First-principles data

Within r2SCAN+rVV10, the band of the umbrella of CH3 bonded to Ga (2 modes per cell) at the reacting site after the step Hf-O-H* + GaMe3 → Hf-O-GaMe2* + CH4 (earlier: HfCl4 binds at O-H and loses Cl as HCl, then H2O replaces the grafted group's Cl with OH, releasing HCl (three times)) on α-cristobalite SiO₂(101) surface with 4.9 single silanol groups per nm² (1.6 nm² supercell) (remark: such values missed their lab check in r2SCAN+rVV10; the product may have lower forms) is found to have a harmonic vibrational frequency (intensity-weighted average) of 1219 cm-1 and a harmonic frequency with H replaced by D of 950 cm-1. The band of the antisymmetric N-H stretch of hydrogen-bonded NH2 bonded to Si (one mode per cell) at the reacting site after the step N-H* + SiMe3(NMe2) → N-SiMe3* + HNMe2 on β-Si3N4(10-10) with 4.5 NH2 and 4.5 NH per nm² (1.3 nm² cell) was studied in HSE06-D3(BJ) (remark: such values missed their lab check in r2SCAN+rVV10; the product may have lower forms), where its harmonic vibrational frequency equals 3602 cm-1. The band of the Si-C stretch of CH3 bonded to Si (the lower in wavenumber of 2 such; one mode per cell) at the reacting site after the step SiMe3* → SiMe2* + Me* (earlier: SiMe3(NMe2) dissociates at its bond to NMe2) on Ru(0001) with no preadsorbed species (1.0 nm² supercell) was studied in PBEsol (remark: such values missed their lab check in r2SCAN+rVV10; the product may have lower forms), where its harmonic vibrational frequency equals 575 cm-1. Within r2SCAN+rVV10, the band of the O-H stretch of OH bonded to Ga (one mode per cell) at the reacting site before the step O-GaMe2* + H2O → O-GaMe(OH)* + CH4 (earlier: GaMe3 binds at O-H and loses Me as CH4) on a-InGaZnO₄ (6.9 OH/nm²) (1.2 nm² supercell) (remark: such values missed their lab check in r2SCAN+rVV10; one small patch, and a learned potential made the glass) is found to have a harmonic vibrational frequency of 3814 cm-1, an anharmonic wavenumber estimated from a Morse potential of 3628 cm-1 and a harmonic frequency with H replaced by D of 2776 cm-1. The hydrogen–oxygen complex (Hᵢ–Oᵢ) in A-type lanthanum oxide (charge -1, at a 6-fold site of O, C2h symmetry, local vibrational mode: the 2nd highest of 5, an asymmetric O-H-O stretch) was studied in PBEsol at r2SCAN's lattice (remark: the structure may be metastable in r2SCAN), where its harmonic frequency calculated in the 70-atom host supercell with one k-point equals 1326 cm-1. Within r2SCAN+rVV10, the band of the scissor of NH2 bonded to Ge (one mode per cell) at the reacting site after the step NH3(g) → NH2* + H* (at neighbouring atoms of two dimers in one row (bare Ge and bare Ge)) on silicon (001) (clean, 2x1 reconstruction) (2.4 nm² supercell) (remark: the product may have lower forms) is found to have a harmonic vibrational frequency of 1554 cm-1 and a harmonic frequency with H replaced by D of 1147 cm-1. Within RPBE at r2SCAN's lattice, the nitrogen–nitrogen complex (Nᵢ–Nᵢ) in gallium nitride (GaN) (charge +1, C1 symmetry, local vibrational mode: the highest of 7, shared by the defect's N and N) is found to have a harmonic frequency of 1214 cm-1. Within rev-vdW-DF2, the band of the torsion of CH3 bonded to N (mixed with the skeletal bend at Hf bonded to two Ge and three N; 4 modes per cell) at the reacting site after the step Hf(NMe2)4 → Hf(NMe2)3* + NMe2* on clean p(2×2)-reconstructed Ge(100) surface with asymmetric dimers (1.3 nm² supercell) (remark: the product may have lower forms) is found to have a harmonic vibrational frequency (intensity-weighted average) of 309 cm-1.